Calculated properties

formula; space group; system; theory; remark; result; measured
step in which adsorbed CCHCHCHCCC and adsorbed O react to give adsorbed CCCHCHCCC and adsorbed OH on Mo(110); -; -; harmonic transition-state theory on r²SCAN+rVV10//rev-vdW-DF2; "the same calculation in rev-vdW-DF2 missed its lab check on barriers; the barrier may be far too high, as the path may not begin at the reactant's lowest pose"; "log₁₀(k_1/s⁻¹), forward step, per site with θ = 1 for each adsorbed reactant, T = 200 °C -6.2; log₁₀(k_1/s⁻¹), forward step, per site with θ = 1 for each adsorbed reactant, T = 300 °C -2.8; log₁₀(k_1/s⁻¹), forward step, per site with θ = 1 for each adsorbed reactant, T = 400 °C -0.4; log10 of the reverse reaction rate per site in s⁻¹ at unit coverages and 300 °C 1.9"; -
acetylacetone (enol) adsorbed on hydroxylated monoclinic ZrO2(-111), with 4.5 bridging OH per nm²; -; coverage 0.75 per nm², intact; HSE06-D3//r²SCAN+rVV10; "not checked against measurements; at best metastable, as a reacted form is lower in r2SCAN+rVV10; a bond of the surface opens"; E_ads (negative for stable adsorption) -1.45 eV; -
gaseous Hf(OMe)4(PH3)⁻; -; doublet, anion of: tetramethoxo(phosphine)hafnium; ωB97X-D3(BJ); the ion is at best metastable; spin population on the PH3 fragment from Hirshfeld analysis 0.58; -
bare Ru(0001) surface; -; "surface Ru atom (bonded to 9 Ru, and to C and Ru of the adsorbate; 0.1 Å above the adsorbate-free surface's top heavy atom; one of 2 alike) beside intact adsorbed (2,4-dimethylpentadienyl)(ethylcyclopentadienyl)ruthenium, coverage 0.99 per nm²"; r²SCAN+rVV10; partly dissociated, with a bond stretched by over 18%; "shortest Ru–Ru bond 2.61 Å; longest Ru–Ru bond length 2.85 Å; Ru–C bond length to the adsorbate 2.14 Å; Ru–Ru bond distance to the adsorbed species 2.67 Å"; -
amorphous In-Ga-Zn oxide (In:Ga:Zn = 1:2:1); -; "Zn atom (neighbours O at 1.91, 1.93 and 1.94 Å; nearest metal Ga at 2.79 Å; 1.96 Å from the defect) at an O vacancy (charge +1; the missing O was bonded to 1 In, 2 Ga and 1 Zn; nearest metals Ga at 1.9 Å, Zn at 2.0 Å, In at 2.3 Å, Ga at 2.5 Å and Ga at 3.1 Å)"; r2SCAN; "not checked against measurements; a learned potential made the glass; the isotropic part lacks core polarization; this form is never the stable one in HSE06"; "isotropic value of the ⁶⁷Zn hyperfine A tensor 72.9 MHz; principal ⁶⁷Zn HFCC (smallest in magnitude) 64.1 MHz; principal ⁶⁷Zn hyperfine coupling constant of intermediate magnitude 64.8 MHz; ⁶⁷Zn HFC tensor principal value of greatest magnitude 89.6 MHz"; -
TiSi2(001) (Strukturbericht C54, clean surface); -; "surface Si atom (bonded to 3 Si and 4 Ti, and to Al of the adsorbate; 0.6 Å below the adsorbate-free surface's top heavy atom) beside intact adsorbed AlMe3, coverage 0.64 per nm²"; r²SCAN ΔSCF on r²SCAN+rVV10 geometries; "its lab check passed, but had no case like this; the thin slab distorts; the surface is metastable, as it has a lower form; a bond of the surface opens"; "Si 2p3/2 BE (vs. E_F, one-point calibration to experiment) 98.98 eV; ΔE_B(Si 2p3/2) relative to the substrate line 0.01 eV; initial-state contribution to the Si 2p3/2 core-level shift relative to the substrate peak -0.12 eV; final-state term of ΔE_B(Si 2p3/2) relative to the substrate peak 0.13 eV"; -
amorphous Si2N2O network; -; one Ne atom, at one cell's lowest site, centred 2.56 Å from the nearest atom of the undisturbed glass, closest contact Ne to O 2.62 Å; PBE0-D3(BJ) on r²SCAN+rVV10 geometries; "not checked against measurements; a learned potential made the glass"; solution energy (relative to the free gas, negative if bound) 0.09 eV; -
B in place of one Si atom 4.2 Å below the Si-terminated MnP-type RhSi(011) surface; -; axes b < a < c; rev-vdW-DF2; this method missed its lab check on pure metals; formation energy of substitutional B at the Si site relative to BH3(g) − 3/2 H2(g) and Si(s) 0.79 eV; -
[Bi(OH)4]− in water; -; seesaw, singlet; ωB97M-V/SMD//B3LYP-D4 with no outer waters; -; "highest occupied MO energy -8.910 eV; orbital energy of the possibly diffuse LUMO 1.061 eV; implicit solvation energy -347.2 kJ mol⁻¹; dipole moment about the center of mass 10.18 D"; -
an O dangling bond (backed by two Al) with added H near the interface of amorphous Al2O3 on monolayer MoS2; -; 0.9 Å into the amorphous Al2O3 from interface 2; HSE06+D3(BJ); "one site in one model; a lower structure may be missing; not checked against measurements"; "binding energy (positive if bound) relative to a free H atom (Fermi level at the VBM of monolayer MoS2) 4.84 eV; binding energy (positive if bound) relative to a free H atom (Fermi level at mid-gap of monolayer MoS2) 3.78 eV; binding energy (positive if bound) relative to a free H atom (Fermi level at the CBM of monolayer MoS2) 2.72 eV"; -
zincblende indium monophosphide; F-43m, No. 216; Mo(In); r²SCAN+rVV10; -; "nearest-neighbour distance d_NN of Mo (neighbour: P), charge +1 2.39 Å; Δr(Mo) from the lattice site, q = +1 0.05 Å; nearest-neighbour distance d_NN of Mo (neighbour: P), charge -1 2.34 Å; Δr(Mo) from the lattice site, q = -1 0.00 Å"; -
amorphous indium zinc oxide with an atomic In:Zn ratio of 2:1; -; "In atom (bonded to 6 O; 3.46 Å from the defect) at an O vacancy holding one H (charge +1; as H on metal; the missing O was bonded to 3 In; nearest metals In at 1.8 Å, In at 2.1 Å, In at 3.5 Å, In at 3.6 Å and In at 3.6 Å)"; r2SCAN; "such values missed their lab check, which had only other elements; a learned potential made the glass; includes a lasting rearrangement of the glass"; "indium-115 quadrupolar coupling C_Q -252 MHz; quadrupolar asymmetry parameter η_Q 0.20"; -
wurtzite zinc monoxide; P6_3mc, No. 186; Mg(Zn)-Na(Zn) pair, charge -1, atom: O with 1 Mg at 1.91 Å, 2 Zn at 1.91 Å and 1 Na at 2.18 Å, 1.9 Å from the defect; PBEsol ΔSCF on r²SCAN geometries; such values missed their lab check; O 1s core-level binding energy shift from the defect-free crystal -1.22 eV; -
clean Si(001) 2×1; -; reaction PH2C(CH3)3(g) → PHC(CH3)3* + H* (dissociative adsorption) at the two atoms of one dimer (bare Si and bare Si), 2.36 nm² cell; r²SCAN+rVV10; this method missed its lab check on barriers; "ΔE‡ (from the adsorbed state) 0.79 eV; ΔE‡ measured from the infinitely separated reactants -1.02 eV; activation energy for the back reaction 1.49 eV"; -
clean cobalt (0001) surface; -; ordered monolayer of the phosphonic acid C8H19O3P (R-PO(OH)2 → RPO3H* + ½ H2, R = octyl), 4.76 molecules per nm², 1 per cell; BEEF-vdW on rev-vdW-DF2 geometries; not checked against measurements; "energy change per molecule on reaction of the gas with the uncoated surface (negative if energy is released) -1.72 eV; bare-surface work function Φ_0 5.14 eV"; -
hydroxylated monoclinic HfO2(-111) with 2.3×10¹⁴ cm⁻² terminal and 2.3×10¹⁴ cm⁻² bridging OH groups; -; reaction O-H* + HfI4 → O-HfI3* + HI (first ligand exchange), 1.31 nm² cell; HSE06-D3(BJ)//r²SCAN+rVV10; "r2SCAN+rVV10 missed its lab check on barriers; a higher saddle may lie on the way; a lower path may exist"; "ΔE‡ measured from the infinitely separated reactants -2.23 eV; reverse activation energy from the adsorbed products 0.57 eV"; -
the gas-phase dissociation NbEtF4⁺ → NbF4 + C2H5⁺; -; -; ωB97M-V//ωB97X-D3(BJ); not checked against measurements; reaction energy for dissociation at 0 K 0.82 eV; -
abstraction reaction SiBr4 + SiH3 → SiBr3 + SiH3Br in the gas phase; -; -; transition-state theory with Eckart tunneling on ωB97M-V//ωB97X-D3(BJ); -; "base-10 logarithm of the limiting high-pressure rate constant k_∞ in cm³ molecule⁻¹ s⁻¹ at 100 °C -18.1; base-10 logarithm of the limiting high-pressure rate constant k_∞ in cm³ molecule⁻¹ s⁻¹ at 200 °C -17.1; base-10 logarithm of the limiting high-pressure rate constant k_∞ in cm³ molecule⁻¹ s⁻¹ at 300 °C -16.3; base-10 logarithm of the limiting high-pressure rate constant k_∞ in cm³ molecule⁻¹ s⁻¹ at 400 °C -15.8"; -
amorphous Hf2Si2O5N2 network; -; reaction Si-O + H2O → Si-OH + H-O of one molecule with one Si-O bond, mean over 3 typical bonds; PBE0-D3(BJ) on r²SCAN+rVV10 geometries; "barely checked against measurements; a learned potential made the glass; probably about 0.2 eV too low, to judge by coupled cluster on molecules; the search is unsure in glasses with a metal; at some sites the attacked bond doesn't fully break; a higher saddle may lie on the way; includes the molecule's move from another atom, where it may react more easily; at some sites a higher saddle may lie on the way"; transition-state energy above the molecule's lowest state beside the bond 2.07 eV; -
Cl-transfer step from adsorbed SiHCl2 to the Ir(111) surface, SiHCl2* → SiHCl* + Cl*; -; -; r²SCAN+rVV10//rev-vdW-DF2; the same calculation in rev-vdW-DF2 missed its lab check; reaction barrier measured from the adsorbed reactant 0.23 eV; -
zincblende gallium(III) antimonide; -; Ge(Sb); r²SCAN+rVV10 with HSE06 band edges + a hydrogenic model with r²SCAN's band mass; "an unsure finite-size correction; spin-orbit coupling matters here, and is left out; this method missed its lab check"; "E(0/-) - E_VBM 0.02 eV; E_CBM - E(0/-) 0.86 eV"; GaSb (zincblende, F-43m): defect level above the valence band = 0.009 eV (for Ge, acceptor, approximate)
tetragonal tin(II) oxide; -; Y(Sn)-H(i) pair, charge 0, C4v symmetry, local vibrational mode: the highest of 2, mainly a stretch of Y-H; HSE06 at r²SCAN's lattice; -; harmonic frequency ω 1359 cm-1; -
bare Pt(111); -; one impact of a neutral 6.8 eV Xe atom, incident at 30° from the normal, on a line that passes 2.00 Å from Pt at the top and 1.15 Å from Pt at the top, slab at 0 K, depths below the host's highest atom, negative above it; r²SCAN molecular dynamics; one trajectory, not a mean; "projectile's kinetic energy 1.3 fs into the simulation 6.85 eV; projectile's kinetic energy 24 fs into the simulation 6.91 eV; projectile's kinetic energy 44.4 fs into the simulation 6.92 eV; projectile's kinetic energy 64.9 fs into the simulation 6.64 eV; projectile's kinetic energy 86.4 fs into the simulation 5.32 eV; projectile's kinetic energy 118.7 fs into the simulation 1.86 eV"; -
columbium carbide (NbC); Fm-3m, No. 225; cleavage along the (111) plane, cut between atomic planes 1.29 Å apart, with C outermost on one side and Nb on the other; r²SCAN+rVV10 on r²SCAN geometries; not checked against measurements; "relaxed work of separation W_sep in the 1×1 surface cell (both surfaces combined) 9.08 J/m^2; rigid W_sep (both faces together, unrelaxed) 10.52 J/m^2; maximum traction under rigid separation (estimated at the r2SCAN peak-traction opening) 67.0 GPa"; -
2-atom Ir cluster on single-layer hexagonal BN; -; unreacted with the surface; HSE06+D3(BJ)//r²SCAN+rVV10; the same calculation in r2SCAN+rVV10 missed its lab check; energy of the heaped or upright form less the flat-lying form -0.49 eV; -
Al(OiPr)3 adsorbed on hydroxylated α-Al2O3(0001), with 15.3 bridging OH per nm²; -; coverage 0.73 per nm², intact; rev-vdW-DF2//r²SCAN+rVV10; "not checked against measurements; counts from the monomer, though the vapour can be largely dimers"; E_ads (negative for stable adsorption) -2.75 eV; -
nickel monosilicide (NiSi); Pnma, No. 62; boron trapped by the nickel vacancy, B next to 4 Si and 1 Ni, including the vacancy's formation, B taken from α-rhombohedral B, removed Ni referred to the pure element; r2SCAN; not checked against measurements; E_sol (no ZPE) 3.04 eV; -
the aqueous cleavage of the Si-N bond of Si(NH2)2F-NHSiH3 (a cluster model of silicon nitride) by HF2⁻ with NH4⁺; -; 3 further explicit waters, etchant at 1 mol/L, its parts already together, associative path; LC-ωPBE-D3(BJ)/SMD//B3LYP-D4; "this method missed its lab check; the change with temperature is unreliable; probably overstates the barrier, as another protonated group would leave first; another path, with a much lower barrier, may be taken instead; ωB97M-V's Si-N barriers are far below those from measured etch rates"; log10 of the Eyring rate constant per bond (s⁻¹) at 80 °C and 1 M preassociated etchant 3.8; -
clean GeO2(110) (rutile); -; "etch step *Ge + *OH + HF(g) → *Ge-F + H2O(g) (HF turning OH into H2O; once the site has reacted with 1 HF), 1.07 nm² cell"; RPBE//r²SCAN+rVV10; "not checked against measurements; a better way to the gas may need less; sensitive to the slab's thickness"; highest overall barrier between any state and a later state, with the desorption step counted 1.23 eV; -
Mo substituting for Cu at the (101)[010] symmetric tilt grain boundary in θ-CuAl2; -; 1.08 solute atoms per nm²; r2SCAN; a lower structure of the clean boundary exists; "closest Mo-Al approach 2.52 Å; closest Mo-Cu approach 3.00 Å; grain boundary expansion relative to the clean boundary, measured along the boundary normal 0.12 Å"; -
the reaction NiO(acac)* → NiO* + acac* on Ni(111); -; acac: acetylacetonate; rev-vdW-DF2; "this method missed its lab check; the saddle has no imaginary mode on a rigid slab; DFT didn't follow the whole path"; reaction barrier measured from the adsorbed reactant 0.80 eV; -
bare Cu(111) surface; -; Si atom (bonded to 3 H and Cl, and to 2 Cu of the surface) of intact adsorbed SiH3Cl, coverage 1.14 per nm²; PBEsol ΔSCF on r²SCAN+rVV10 geometries; "not checked against measurements; at best metastable, as a reacted form is lower"; Si 2p3/2 core-level shift with respect to gaseous SiH3Cl (its Si bound to 3 H and Cl) after addition of the adsorbate-free surface work function -2.30 eV; -